Simulation summary

Q: What does DFT-LDA give for a neutral Cs-site vacancy in Bi₂Ca₂RbCs (space group P4mm) (supercell of 24 atoms)?
A: The calculated widest gap near the Fermi level is 0.865 eV and the calculated gap between filled and empty levels is 0.000 eV.

Q: What does r2SCAN meta-GGA give for a Te-on-Sb substitution (site 2 of 3) in Ga₃InAsSb₃ (space group Pm) (on 1 of 12 sublattice sites)?
A: The lattice constant a is 7.100 Å, the lattice constant b is 4.345 Å, the lattice constant c is 7.529 Å, the mean distance from the doped site to its 4 nearest neighbours is 2.797 Å and the change in volume per atom is 0.806 %.

Q: What does HLE16 give for orthorhombic Mn₂Ca₃O₇ (space group Cmc2₁) (remark: not the ground state)?
A: The largest spin moment on one atom is 3.437 μB.

Task: estimate the HISS result for the (0 0 1) surface plane of Pd₂Mg (space group Pnma) (slab thickness = 12.2 Å).
Answer: work function 4.06 eV

Q: What does vdW-DF give for a (110) film of MoIr (about 10 Å thick ({100} on the underlying cubic axes), with Cu for the outermost Ir)?
A: The work function is 3.87 eV.

Task: estimate the r²SCAN+D3(BJ) result for a Mn-on-Bi substitution in Bi₂Sb₂SeTe₅ (space group C2/m) (on 1 of 6 sublattice sites).
Answer: substitution energy -0.26 eV

Task: estimate the DFT (PBEsol) result for Ag₄Au₁₀ZrHf (space group Cmmm).
Answer: mean distance from Hf to its 12 nearest neighbours 2.898 Å

Q: What does r²SCAN+SOC give for LaScPd6 (space group P4/mmm)?
A: The density of states within about 0.4 eV of the Fermi level is 0.416 states/eV per atom.

Task: estimate the r2SCAN meta-GGA result for rock-salt YS (space group Fm-3m).
Answer: density of states within about 0.4 eV of the Fermi level 0.424 states/eV per atom

Q: What does GAM give for the (1 0 0) surface plane of BiCdBaF (space group P4/nmm) (slab thickness = 9.3 Å)?
A: The ionization potential is 2.75 eV.

Task: estimate the r2SCAN meta-GGA result for TaAl₂NaO₆ (space group R3̄) (remark: doubtful: it includes the strain energy of another functional's geometry).
Answer: formation energy -2.91 eV/atom

Q: What does HSE06 hybrid DFT give for the (112̄0) surface plane of diyttrium carbide (space group P3̄m1) (slab thickness = 5.3 Å) (remark: doubtful: it includes the strain energy of another functional's geometry)?
A: The surface energy is 1.32 J/m2.

Q: What does PET-OMat-S (machine-learned potential) give for a neutral Hf-site vacancy in InZrHf₂C (space group P4/mmm) (30-atom cell, chemical potentials of the pure elements)?
A: The formation energy is 2.50 eV.

Task: estimate the MACE-MPA-0 (machine-learned potential) result for Sn₂Ca₂Ba₂AsP₃ (space group Cm).
Answer: transverse speed of sound in a polycrystal 2.038 km/s and elastic Debye temperature 220.1 K

Q: What does SOGGA11 give for Ni₂Co₂Ta₃Zr₅ (space group Cm)?
A: The calculated band gap is 0.00 eV.

Task: estimate the HSE06 hybrid DFT result for Zn₂Co₅Mn (space group I4/mmm).
Answer: density of states within about 0.2 eV of the Fermi level 0.281 states/eV per atom, spin polarisation near the Fermi level -19.90 % and largest spin moment on one atom 3.585 μB

Q: What does PET-MAD-S 1.6 (machine-learned potential) give for Pb8Se3S5 (space group P2/m)?
A: The volume is 27.8 Å³/atom.

Task: estimate the r2SCAN meta-GGA result for double perovskite OsScCa₂O₆ (remark: not the ground state).
Answer: volume 11.9 Å³/atom

Task: estimate the r²SCAN+SOC result for TcUC₂ (space group Pnma) (remark: doubtful: it includes the strain energy of another functional's geometry).
Answer: formation energy -0.35 eV/atom

Q: What does WC give for an Al-on-In substitution (site 3 of 3) in GaIn₇As₈ (space group I4̄m2) (on 1 of 14 sublattice sites) (remark: doubtful: it includes the strain energy of another functional's geometry)?
A: The substitution energy is -0.57 eV.

Q: What does HSE12s give for a Mn-on-Ti substitution in In₂ZnTi (space group P4/mmm) (Mn doping level: 25%)?
A: The spin polarisation near the Fermi level is 5.59 %, the net spin moment of the cell is 5.301 μB and the largest spin moment on one atom is 4.476 μB.

Q: What does DFT (PBEsol) give for Co₂Mn₃Te₆ (space group R3̄)?
A: The density of states within about 0.4 eV of the Fermi level is 0.787 states/eV per atom, the spin polarisation near the Fermi level is -10.36 %, the shear modulus (Hill average) is 37.05 GPa, the Young's modulus (Hill average) is 93.33 GPa, the elastic constant C11 is 102.6 GPa and the elastic constant C12 is 35.01 GPa.

Q: What does PBEsol+DMFT give for the (0 0 1) surface plane of RuMgO₄ (space group P2/c) (slab thickness = 5.0 Å)?
A: The largest lasting moment of a d shell in the paramagnet is 1.337 μB and the largest instantaneous moment of a d shell is 1.996 μB.

Q: What does PET-OMat-S (machine-learned potential) give for CoAg2Cu3 (space group P-3m1) (remark: without LO-TO splitting)?
A: The highest zone-center phonon is 251 cm-1.